Crystal & System & Functional & Remark & Total energy difference with respect to the wurtzite phase [meV per formula unit] \\
\hline
rock salt AlN with As on 4.17% of the anion sites & Al$_{48}$N$_{46}$As$_2$ supercell, zero stress & HSE06 on r²SCAN+rVV10 geometries & the same calculation in r2SCAN+rVV10 missed its lab check & 421.9 \\
Be/Sn co-substituted GaN in the layered hexagonal phase, kept flat, with cation-site fractions of 8.33% and 8.33%, respectively & stress-free, Ga$_{40}$Be$_4$Sn$_4$N$_{48}$ SQS supercell, one configuration & HSE06 on r²SCAN+rVV10 geometries & not checked against measurements & 424.3 \\
Li/Hf co-substituted GaN in the layered hexagonal phase, kept flat, with cation-site fractions of 2.08% and 4.17%, respectively & stress-free, Ga$_{45}$Hf$_2$LiN$_{48}$ SQS supercell, one configuration & HSE06 on r²SCAN+rVV10 geometries & not checked against measurements & 414.3 \\
Be/Ge co-doped zinc-blende AlN (12.5% Be and 12.5% Ge, as fractions of cation sites) & stress-free, Al$_{36}$Be$_6$Ge$_6$N$_{48}$ SQS supercell, one configuration & DFT (r2SCAN) & not checked against measurements & 5.4 \\
Mg/Mo co-substituted AlN in the layered hexagonal phase, kept flat, with cation-site fractions of 37.5% and 12.5%, respectively & stress-free, Al$_{24}$Mg$_{18}$Mo$_6$N$_{48}$ SQS supercell, one configuration & DFT (LDA) & not checked against measurements; an electronic state is unsure; a structure has almost no gap, so the k-mesh may be too coarse; sensitive to the k-mesh or electronic state & -20.4 \\
zinc blende GaN with Ca on 25% of the cation sites and Ge on 25% of the cation sites & stress-free, one quasi-random Ga24Ca12Ge12N48 cell & r²SCAN+rVV10 & not checked against measurements & 73.2 \\
B1-phase GaN with Li occupying 8.33% and Ti occupying 16.7% of cation sites & stress-free, Ga$_{36}$Ti$_8$Li$_4$N$_{48}$ SQS supercell, one configuration & DFT-PBEsol & the same calculation in r2SCAN+rVV10 missed its lab check & 475.3 \\
zb-Zn$_{0.67}$Mg$_{0.33}$O:Si with Si on 2.08% of cation sites and compensating cation vacancies on 2.08% & stress-free, Zn$_{30}$Mg$_{16}$SiO$_{48}$ SQS supercell, one configuration & r²SCAN+rVV10 & not checked against measurements & 27.1 \\